TiIrGe (Pnma), neutral interstitial H atom (H_{i}), 24-site supercell, all Δμ = 0 relative to the elemental phases by BEEF-vdW (remark: doubtful: it includes the strain energy of another functional's geometry) → ΔEf 0.49 eV